formula  symmetry  case  functional  remark  result
amorphous InGaZnO4 with 6.9 OH per nm²  -  band of the Ga-O stretch of OH bonded to Ga (the lower in wavenumber of 2 such; one mode per cell) at the reacting site after the step O-H* + O-AlMe2* → (O)2AlMe* + CH4 (earlier: AlMe3 monomer binds at O-H and loses Me as CH4), 1.2 nm² cell  r²SCAN+rVV10  one small patch, and a learned potential made the glass; the product may have lower forms  average length of the stretching bonds 1.821 Å
clean InN(000-1)-(2×2) with In adatoms  -  reaction C3H8(g) → CH(CH3)2* + H* (dissociative adsorption; CH(CH3)2 goes to the In adatom and H to the N rest atom) at an adatom and the nearest rest atom (bare In and bare N), surface cell area 1.30 nm²  r²SCAN+rVV10  -  QTAIM (Bader) charge of the reacting N atom at the transition state -1.27 e; QTAIM (Bader) charge of the reacting In atom at the transition state 0.97 e; QTAIM (Bader) charge of the reacting C atom at the transition state -0.04 e; QTAIM (Bader) charge of the reacting H atom at the transition state 0.21 e
gas-phase dissociative ionization e⁻ + TeMe(NHtBu) → TeMe⁺ + NHtBu + 2 e⁻  -  -  ωB97M-V//ωB97X-D3(BJ)  not checked against measurements  minimum energy thermochemically required for the reaction at 0 K 10.36 eV
free-standing (101) slab of polar orthorhombic (Pca21) Hf0.5Zr0.5O2 with 8 cation layers  -  adsorbate-free, polar along c, Hf and Zr ordered in alternate layers  PBEsol on r²SCAN+rVV10 geometries  not checked against measurements; it may have no barrier to the lower form; only metastable  ΔE_vac (P+ surface minus P− surface) -1.96 eV
dimolybdenum carbide  No. 60  Mn dissolved, rich limits from the elemental reference phases or the onset of spontaneous vacancy formation, neglecting secondary compound phases  optB86b-vdW on r²SCAN geometries  not checked against measurements; this route is in doubt  equilibrium Ea for interstitial diffusion from the ground-state site, Mo-rich 4.09 eV; equilibrium Ea for interstitial diffusion from the ground-state site, C-rich 4.37 eV
Pd adatom at a close-packed Mo(110) step  -  -  transition-state theory on RPBE with r²SCAN+rVV10's prefactor  the same calculation in r2SCAN+rVV10 missed its lab check on barriers  per-path rate constant for hopping along the foot of the step at 25 °C 5.2e+07 s⁻¹; per-path rate constant for hopping along the foot of the step at 100 °C 4.2e+08 s⁻¹; per-path rate constant for hopping along the foot of the step at 250 °C 4.7e+09 s⁻¹; per-path rate constant for hopping along the foot of the step at 400 °C 1.8e+10 s⁻¹
3C-gallium phosphide  -  (Te_{P}–V_{P}) defect complex, charge +1, spin 1/2, about C1 symmetry, nucleus: P with 4 Ga at 2.35 to 2.36 Å, 5.91 Å from the atom with the most spin  DD-PBE0 on HSE06 geometries  this charge is never the stable one  net unpaired spin inside the atomic Voronoi polyhedron 0.032 electrons
surface reaction SiH3Cl* → SiH2Cl* + H* over IrSi(011), Si-terminated, axes b < a < c, with a preadsorbed Ir density of 19.1 per nm²  -  1.57 nm² surface supercell  rev-vdW-DF2  not checked against measurements; it may split as it lands; an adsorbed state may be short-lived  ΔE of reaction with adsorbates at infinite separation -1.88 eV
CdF2 (bulk)  Fm-3m  etch reaction CdF2(s) + NH3(g) → CdF2(NH3)(g)  r²SCAN+rVV10  -  overall reaction energy per removed atom 2.47 eV
orthorhombic yttrium fluoride  -  Br_{F}, at the 4c lattice site, which has 3 yttrium and 8 fluorine atoms as neighbours (mean distance 2.63 Å)  DD-RSH-CAM  the carriers may be the host's own; a charge may not be stable; the host's gap may be too wide  (4+/2+) defect level above the top of the valence band 3.58 eV; (4+/2+) defect level below the bottom of the conduction band 9.94 eV; (0/2-) defect level above the top of the valence band 11.94 eV; (0/2-) defect level below the bottom of the conduction band 1.58 eV; (2-/3-) defect level above the top of the valence band 11.94 eV; (2-/3-) defect level below the bottom of the conduction band 1.58 eV
wurtzite Zn0.67Mg0.33O doped with Li on 8.33% of cation sites and charge-compensated by vacancies on 4.17% of the O sites  -  fully relaxed, one Zn28Mg16Li4O46 SQS, uniform switching through the layered hexagonal (P6_3/mmc) structure  HSE06 on r²SCAN+rVV10 geometries  -  calculated band gap (at the transition state) 3.07 eV
reaction Rh(cyclo[CCH2CH2CHCHCH2CH2CH])(EtCp)* → Rh(EtCp)* + cyclo[CCH2CH2CHCHCH2CH2CH]* on Rh(100)  -  -  harmonic transition-state theory on RPBE//rev-vdW-DF2  a much lower path may exist; DFT didn't follow the whole path; the saddle is mainly another motion than the bond's breaking  log10 kb (s⁻¹ per site, unit coverages) at 300 °C -8.7
Cd-substituted BP (F-43m, B-site dopant fraction 3.12%, dopant concentration 1.3×10²¹ cm⁻³)  -  without spin-orbit coupling, periodic arrangement of neutral dopant atoms, undoped bulk r2SCAN cell dimensions  TASK on r²SCAN geometries  not checked against measurements; its carriers are neither clearly free nor bound  CBM shift upon doping, with host-core alignment 0.087 eV; Bloch spectral weight of the CB edge 93 %; fraction of the conduction band edge state on cadmium 2.0 %
aqueous conversion of [Ni(C6H18N4)(H2O)2]²⁺ (octahedral, triplet, ligand bound by 4 amine N) to [Ni(C6H18N4)(H2O)]²⁺ (square pyramidal, triplet, ligand bound by 4 amine N)  -  balanced by liquid water; ligand, in any protonation state: triethylenetetramine  ωB97M-V/SMD//B3LYP-D4 with no outer waters  not checked against measurements  standard Gibbs energy change at 25 °C 11.0 kJ/mol
interstitial hydrogen in amorphous indium gallium zinc oxide (In:Ga:Zn = 1:1:4)  -  -  r²SCAN  a learned potential made the glass; the activation energy is too high, to judge by measurements  σEm,LR over samples, from the deepest site, q = +1 0.08 eV
initially bare 4H-SiC(11-20), after adsorbing 7.5 F per nm²  -  removal of one surface atom as CF4(g), 1.07 nm² cell  r²SCAN+rVV10  not checked against measurements; an upper bound  lowest removal energy found among the sites, with any ligands supplied by the surface 9.84 eV
boron arsenide  No. 216  O_i at the As-terminated core of the 90° Shockley partial, Burgers vector 1/6⟨112⟩, line along ⟨110⟩, glide plane (111), core structure: glide set, with the double-period reconstruction, one defect per 13.5 Å of line  HSE06 on r²SCAN geometries  the same calculation in r2SCAN missed its lab check in Si; the clean core has a lower form, which was corrected for; the core shifts or is rebuilt, so it depends on the defects' spacing; includes the potential of a charged line, which depends on the cell  defect–dislocation binding energy (>0 attractive), Fermi level 46% up the band gap, core charge -2, bulk charge 0 2.21 eV
single zirconium adatom on suspended monolayer InSe without defects  -  -  HSE06+rVV10 on r²SCAN+rVV10 geometries  the same calculation in r2SCAN+rVV10 missed its lab check; may not be converged; the highest hop lies on one face, not in the crossing  energy of the transition state for crossing the sheet, with the free atom as zero -2.01 eV
solid Cr(C10H12O2)(CO)3 (C10H12O2 has SMILES CC1(c2ccccc2)OCCO1)  -  P-1 molecular crystal with 2 formula units in the primitive unit cell  rev-vdW-DF2  this method missed its lab check on differences between like compounds  ΔZPVE (solid → vapor) -5.2 kJ/mol
gaseous MoO2(NMe2)2  -  name: bis(dimethylamido)dioxomolybdenum  binary-encounter-Bethe (BEB) theory on G0W0 levels//ωB97X-D3(BJ)  not checked against measurements  electron-impact total ionization cross section (TICS) at 70 eV 24.6 Å²; electron-impact total ionization cross section (TICS) at 100 eV 24.3 Å²; electron-impact total ionization cross section (TICS) at 200 eV 19.8 Å²; electron-impact total ionization cross section (TICS) at 500 eV 11.9 Å²; electron-impact total ionization cross section (TICS) at 1000 eV 7.24 Å²
cubic scandia  No. 206  (Zr_{Sc}–V_{O}) defect complex, minimum-energy configuration at every charge state  DD-r²SCAN  the supercell may bias an open shell's anisotropy; not checked against measurements  lowest (most negative or least positive) strain derivative of the formation energy among defect orientations, (001) biaxial tension, q = 0 -41 meV/%; upper bound over defect orientations of the formation energy change per unit tensile biaxial strain in the (001) plane, defect charge 0 -3 meV/%; lowest slope of formation energy vs. tensile strain among defect orientations, uniaxial stress along [110], charge 0 -28 meV/%; strain sensitivity of the defect formation energy under [110] uniaxial tensile stress, signed maximum over orientations (q = 0) 10 meV/%
non-crystalline Ga-Zn oxide of metal composition Ga:Zn = 1:2  -  Zn atom (bonded to 4 O; to 3 O without the defect; 1.81 Å from the defect) at an O vacancy (charge 0; the missing O was bonded to 4 Zn; nearest metals Zn at 1.7 Å, Zn at 1.8 Å, Zn at 2.0 Å, Zn at 3.1 Å and Zn at 3.3 Å)  LAK on r²SCAN geometries  such values missed their lab check; a learned potential made the glass  QCC C_Q for Zn-67 26.9 MHz
(001)-oriented polar orthorhombic Hf0.5Zr0.5O2 (space group Pca2_1) between short-circuited nitrogen-terminated TiN(111) electrodes  -  8 cation planes thick, ordered alloy, rock-salt TiN strained to fit the film, abrupt single-domain model, polarization counted from cubic fluorite, with 1/2 O added and 1/2 H added for each outermost cation at its top interface, polarized away from the top interface  PBEsol on r²SCAN+rVV10 geometries  not checked against measurements; an electrode reconstructed; an electrode reconstructed in the reference capacitor  ΔΦBn (top interface, vs. stoichiometric interface) 0.52 eV
(111) superlattice composed of the perovskites SrZrO3 and BaZrO3  -  P21 phase, 3/1 stacking of cation planes, no applied stress  GGA-PBEsol  not checked against measurements  minimum Γ-point optical phonon wavenumber (40-atom cell, without LO/TO splitting) 75 cm-1; highest long-wavelength optical phonon frequency (40-atom cell, no longitudinal-transverse splitting) 779 cm-1
wurtzite aluminum nitride  No. 186  (Hf_{Al}–Hf_{Al}) defect complex, charge 0, spin 1, about Cs symmetry, nucleus: N with 2 Al at 1.80 to 1.85 Å and 2 Hf at 2.06 Å, 2.06 Å from the atom with the most spin  HSE06  the ground state is unsure  net p-electron spin within the atom's projector augmented-wave sphere 0.035 electrons
aqueous conversion of [Hf(C5H9NO2)(OH)4(H2O)] (octahedral, singlet, ligand bound by 1 carboxyl O, protonated at amine N) to [Hf(C5H8NO2)(OH)3(H2O)] (octahedral, singlet, ligand bound by 1 amine N and 1 carboxyl O)  -  balanced by liquid water; ligand, in any protonation state: L-prolinate  ωB97M-V/SMD//B3LYP-D4 with no outer waters  not checked against measurements  standard Gibbs energy change at 25 °C -12.8 kJ/mol
Bi atom dissolved interstitially in amorphous Ta2N  -  seeded in the largest open-volume sites and relaxed, site-averaged  RPBE on r²SCAN geometries  the same calculation in r2SCAN missed its lab check; a learned potential made the glass; an estimate, as the glass settled further at some sites; single hops understate the barrier to diffusion  dissolution energy at the saddle point of the lowest-barrier hop, relative to bulk Bi 3.93 eV
the reaction AlCl* → Al* + Cl* on Al/Cu-terminated θ-CuAl2(101)  -  -  rev-vdW-DF2  -  Al-Cl separation at the saddle point for the dissociating bond 2.67 Å; abs(ν_imag) at the TS, rigid slab 41 cm-1; Q_ads^TS (Bader, net) -0.42 e; ZPE(TS) − ZPE(reactant state) -0.01 eV
reconstructed a-SiO2 surface with OH, where Cl has displaced OH at 0.7 per square nanometre  -  recoil ejection of Cl from the surface, T = 0 K, cell area A = 1.45 nm², outward recoil ⊥ surface, Cl bound to 1 surface Si, height −0.81 Å relative to the topmost atom  PBEsol on r²SCAN geometries  not checked against measurements; a learned potential made the glass  energy required to fully detach neutral Cl without re-optimisation of any atomic positions 5.27 eV
beta-Ga2O3  C2/m  Fe on Ga's site next to interstitial H, charge 0, spin 2, on the Ga site with 6 O at a mean 2.00 Å, about C1 symmetry, nucleus: O with 3 Ga at 1.84 to 2.03 Å and 1 Fe at 2.17 Å, 2.17 Å from the atom with the most spin  HSE06  the sign means little, as η is near 1  eQV_zz/h at the ¹⁷O nucleus 3.24 MHz; EFG asymmetry parameter η 0.94
non-crystalline In-Zn oxide of metal composition In:Zn = 2:1  -  O atom (bonded to 3 In; 3.96 Å from the defect) at an O vacancy with one H 4.4 Å away (charge -1; as H on metal; the missing O was bonded to 2 In and 2 Zn; the metals nearest to the vacant site are In at 1.8 Å, In at 2.0 Å, Zn at 2.2 Å, Zn at 3.2 Å and In at 3.5 Å)  HSE06 on r²SCAN geometries  such values missed their lab check; a learned potential made the glass; the structure isn't a minimum in HSE06; it may ionize in a larger cell; metals trap two of the electrons, and in HSE06 such forms are almost never as stable as charge +1  C_Q(¹⁷O) 4.53 MHz
non-crystalline In-Zn oxide of metal composition In:Zn = 1:3  -  O atom (bonded to 1 In and 3 Zn; 2.53 Å from the defect) at interstitial H (charge -1; as H on metal; nearest metals Zn at 1.6 Å, Zn at 1.7 Å, Zn at 2.0 Å, Zn at 2.6 Å and Zn at 3.4 Å)  r²SCAN  such values missed their lab check; a learned potential made the glass; usually not the lowest form at this charge  C_Q(¹⁷O) -0.77 MHz; EFG asymmetry parameter η 0.88